Calculated properties

Task: estimate the PBEsol result for an isolated Pt adatom on Cu(100) under 1.5% biaxial tensile strain (remark: the same calculation in r2SCAN+rVV10 missed its lab check on metal adatoms).
Answer: ΔE_ads from the free atom (negative = exothermic) -5.642 eV

Q: What does HSE06-D3(BJ)//r2SCAN+rVV10 give for the reaction [C5H13O2Si]* + Ru(tmm)(CO)3 → [C5H13O2Si]Ru(tmm)(CO)2* + CO (Ru(tmm)(CO)3 = tricarbonyl(trimethylenemethane)ruthenium) at a full inhibitor layer of trimethoxy(propyl)silane (bound by Si(nPr)(OMe)3 + H* → SiC5H13O2* + CH4O; 1.6 per nm²), less one molecule per cell, on a-Ta2O5 with a surface OH coverage of 4.7 per nm² (in-plane cell area 1.27 nm²) (remark: not checked against measurements; an unconfirmed saddle; one patch of a glass that a learned potential made; the slab has a lower form)?
A: The TS energy relative to separated reactants is 1.34 eV and the E_a from the adsorbed state is 2.13 eV.

Q: What does PBE0-D3(BJ)/SMD//B3LYP-D4 give for the aqueous cleavage of the Si-O bond of Si(OH)-O at a corner of the prism Si6O9, on the edge between its two triangles, whose other corners bear H (a cluster model of SiO2) by acid hydrolysis with H3O⁺ (microsolvated by 3 extra waters, 1 mol/L etchant, associative route, not the most favorable path found) (remark: this method missed its lab check; probably too high, as the hydronium must stay beside the bond)?
A: The Gibbs free energy barrier at 25 °C (largest rise from the reactants or any preceding minimum) is 107.7 kJ mol⁻¹.

Q: What does transition-state theory on optB88-vdW//r2SCAN+rVV10 give for tetrakis(ethylmethylamido)hafnium adsorbed on a full inhibitor layer of (dimethylamino)trimethylsilane (bound by SiMe3(NMe2) + H* → SiC3H9* + C2H7N; 2.5 per nm²), less one molecule per cell, on amorphous HfO2 with 6.7 OH per nm² (1.19 nm² cell, gas at 10 Pa) (remark: not checked against measurements; crowded by its periodic images; one patch of a glass that a learned potential made; with estimated vibrations)?
A: The log₁₀ of the equilibrium fractional surface coverage of the undissociated molecule at 250 °C, reactions excluded is -2.4.

Q: What does r2SCAN + Landauer transport give for H at the Σ17 (530)[001] symmetric tilt grain boundary in bcc Mo (interstitial, 1.15 solute atoms per nm²) (remark: this method missed its lab check on pure metals' clean boundaries; may not be converged)?
A: The excess specific resistance relative to the clean boundary is -0.024 fΩ m², the areal resistance is 0.837 fΩ m², the mean probability of electron backscattering at the interface is 50.0 % and the specific Landauer conductance (per unit area) is 0.5981 ×10¹⁵ S/m².

Task: estimate the r2SCAN+rVV10//rev-vdW-DF2 result for *Ta(NH3)Br5 → *Ta(HBr)(NH2)Br4 on ε-TaN(10-11) (N-terminated) (remark: this method puts whole depositions too far uphill).
Answer: Δ_rE for separately adsorbed species 0.87 eV

Task: estimate the PBEsol result for zinc blende Ga0.75Sc0.25N doped with 4.17% Y on the cation sites (fully relaxed Ga34Sc12Y2N48 supercell, one special quasi-random structure) (remark: not checked against measurements).
Answer: lattice parameter a 4.616 Å

Q: What does binary-encounter-Bethe (BEB) theory on Hartree-Fock orbitals with an ωB97M-V threshold give for gaseous WOBr3 (name: tribromooxotungsten) (remark: not checked against measurements; Hartree-Fock's electronic state may differ from DFT's)?
A: The maximum total EI cross section is 16.0 Å² and the electron ionization (EI) cross-section peak energy is 70 eV.

Task: estimate the r2SCAN on r2SCAN+rVV10 geometries result for a surface Ti atom (bonded to 5 N, and to Cl of the adsorbate; level with the adsorbate-free surface's top heavy atom; one of 5 alike) beside the adsorbed product of the step MoCl5 → MoCl4* + Cl* on bare, unpassivated (100) TiN (θ = 0.86 nm⁻²) (remark: the product may have lower forms).
Answer: ground-state QTAIM charge of Ti 1.86 e, final-state Bader charge of Ti, including the core-hole charge 1.44 e, site-resolved Ti spin moment in the electronic ground state -0.04 μB, μ_spin(Ti) with the core hole 1.94 μB and difference between the highest and lowest initial-state Ti 2p3/2 shifts of like atoms 0.34 eV

Q: What does RPBE give for CdLi2Sn (#225) (remark: the lattice has imaginary phonons at 295 K in one or more functionals)?
A: The lattice parameter a is 6.834 Å.

Task: estimate the ωB97M-V//ωB97X-D3(BJ) result for the gas-phase dissociative electron attachment e⁻ + GaMe(OEt) → Ga(OEt) + CH3⁻ (remark: not checked against measurements).
Answer: thermodynamic threshold (T = 0 K) 0.80 eV

Task: estimate the ωB97M-V/SMD//B3LYP-D4 result for the third intermediate in the aqueous cleavage of the Si-Si bond of Si(SiH3)(OH)2-SiH3 (a cluster model of silicon) by water (helped by ethylenediamine) (3 further explicit waters, etchant at 1 mol/L, associative path; at this point: with the bond broken and a new group on the center).
Answer: IAO charge on the central Si atom 1.52 e and IAO charge on the leaving Si -0.28 e

Task: estimate the r2SCAN + T-matrix and Boltzmann transport result for a substitutional tungsten impurity at the gallium site (WGa) in monoclinic gallium oxide (q = +3 defects on Ga(oct) sites at 1E20/cm³, excl. free-carrier scattering) (remark: this method missed its lab check on dopants that give free carriers; the defect's scattering is probably a little low; the change in the bonds probably reaches beyond the atoms calculated).
Answer: mean defect scattering rate of 1.5 THz phonons 230 ns⁻¹, mean defect scattering rate of 2 THz phonons 210 ns⁻¹, mean defect scattering rate of 3 THz phonons 180 ns⁻¹, mean defect scattering rate of 4 THz phonons 130 ns⁻¹ and mean defect scattering rate of 6 THz phonons 130 ns⁻¹

Task: estimate the rev-vdW-DF2 result for CH3OH adsorbed on Rh(111) already carrying 9.9 CO adsorbates per square nanometre (slab cell with a surface area of 1.01 nm²).
Answer: q_ads (Bader) 0.13 e, work function shift upon adsorption -0.59 eV and harmonic ν_max of the adsorbate 3495 cm⁻¹

Task: estimate the rev-vdW-DF2 result for the reaction Ru(chd)* → Ru(cyclo[CH2CHCHCHCHCH])* + H* on Ru(10-11) (chd: 1,3-cyclohexadiene) (remark: the barrier may be too low, as DFT didn't follow the whole path).
Answer: TS C···H distance (bond cleavage) 1.48 Å, modulus of the imaginary harmonic frequency of the transition structure on a rigid slab 760 cm⁻¹, net adsorbate charge at the transition state from Bader analysis 0.18 e and zero-point energy correction to the forward activation energy -0.08 eV

Q: What does PBE0-D3(BJ)//ωB97X-D3(BJ) give for an intermediate of the gas-phase oxidative addition Cu(hfac) + Si2H6 → Cu(SiH3)2(hfac) (singlet, with both the old and the new bonds; hfac: hexafluoroacetylacetonate) (remark: not checked against measurements)?
A: The ΔH_298 with respect to the isolated reactants is -104.2 kJ mol⁻¹.